DFT results

* molysite (FeCl3), isolated sheet, 1 layer: rVV10 (remark: not the ground state) computed band gap 0.38 eV